{"formula": "wurtzite AlN with Mg on 12.5% of the cation sites and Mo on 4.17% of the cation sites", "case": "stress-free, one quasi-random Al40Mg6Mo2N48 cell", "xc": "r2SCAN+rVV10", "static k value perpendicular to the c-axis at fixed strain": 8.81, "ε_33^S (static)": 11.32}
{"formula": "D022 TaPd3", "case": "cell and coordinates from the r²SCAN meta-GGA", "xc": "r2SCAN + Boltzmann transport with a constant mean free path", "remark": "this method missed its lab check", "ordinary Hall coefficient for B ∥ a and ω_cτ ≪ 1 at 295 K (R_H < 0 for electrons) [×10⁻¹⁰ m³/C]": 2.19, "low-field ordinary Hall coefficient R_H at 295 K for B ∥ c [×10⁻¹⁰ m³/C]": 1.63, "orientation-averaged normal Hall coefficient at 295 K (low field, negative for n-type conduction) [×10⁻¹⁰ m³/C]": 2.00}
{"formula": "the gas-phase abstraction Ga(C2H5)3 + OH → Ga(C2H4)(C2H5)2 + H2O", "xc": "ωB97M-V//ωB97X-D3(BJ)", "heat of reaction ΔH at 298 K [kJ/mol]": -117.5, "Gibbs free energy of reaction at 100 °C and 1 bar [kJ/mol]": -119.1, "Gibbs free energy of reaction at 200 °C and 1 bar [kJ/mol]": -120.2, "Gibbs free energy of reaction at 300 °C and 1 bar [kJ/mol]": -121.5, "Gibbs free energy of reaction at 400 °C and 1 bar [kJ/mol]": -122.8}
{"formula": "cubic diamond (C)", "case": "substitutional Hf (Hf_{C}), total magnetic moment 0 μB for q = 0 and 1 μB for q = -1", "xc": "HSE06", "remark": "such energies were too low in their lab check", "optical ionization energy (vertical) for electron detrapping from charge -1 [eV]": 0.33, "vertical optical emission energy, defect to valence band, charge -1 before capture [eV]": 4.97}
{"formula": "amorphous In-Ga-Zn oxide (In:Ga:Zn = 2:1:3)", "case": "O atom (bonded to 2 In and 1 Ga; 3.01 Å from the defect) at interstitial H (charge +1; as a hydroxyl; nearest metals Zn at 2.5 Å, Zn at 2.5 Å, In at 2.7 Å, Zn at 2.7 Å and In at 3.0 Å)", "xc": "HSE06 on r2SCAN geometries", "remark": "such values missed their lab check; a learned potential made the glass; the sign means little, as η is near 1", "¹⁷O quadrupolar coupling constant C_Q [MHz]": -5.05}
{"formula": "amorphous HfO2 bearing 6.7 OH groups per square nanometer", "case": "Br atom (bonded to Hf; accepting an H bond from O; one of 3 alike) of intact adsorbed HfBr4, coverage = 0.84/nm2", "xc": "r2SCAN on r2SCAN+rVV10 geometries", "remark": "one small patch, and a learned potential made the glass", "ground-state Bader charge of Br [e]": -0.64, "net Bader charge of the core-ionized bromine atom, core-hole charge included [e]": 0.08, "number of electrons gained by the adsorbate on core-hole formation from Bader analysis, which overestimates the charge transfer": 0.15, "range of initial-state Br 3d5/2 core-level shifts among like atoms (max − min) [eV]": 0.27}
{"formula": "Al1 Ir1", "sg": "Pm-3m", "case": "unsupported 1.06-nm-thick nanosheet with (110) faces, made, 5-atomic-layer slab, ordered F adsorption on the top side at a coverage of 7.9 × 10¹⁴ atoms/cm², conduction along [001] at 300 K", "xc": "PBEsol + non-self-consistent spin-orbit coupling on rescaled r2SCAN geometries", "remark": "not checked against measurements", "G_ball/W [G₀/nm]": 9.17, "Sharvin conductance per unit area [×10¹⁵ S/m²]": 0.672, "ballistic conductance per unit area relative to bulk": 2.06, "conductivity ratio σ/σ_bulk assuming equal, constant relaxation times": 1.90, "ballistic conductance normalized to the clean-film value in the same crystallographic direction": 0.902}
{"formula": "amorphous Si3N4 with 4.3 NH2 and 4.3 NH per nm²", "case": "reaction N-H* + Mo(PhEt)2 → N-Mo(PhEt)(PhEt·H)* (Mo(PhEt)2 = bis(ethylbenzene)molybdenum), 1.16 nm² cell", "xc": "HSE06-D3(BJ)//r2SCAN+rVV10", "remark": "r2SCAN+rVV10 missed its lab check on barriers; a lower path may exist; crowded by its periodic images; its edge-sharing tetrahedra may be unusually reactive; one patch of a glass that a learned potential made; the slab has a lower form", "E_TS − E_IS, with the adsorbed state as initial state (IS) [eV]": 2.02}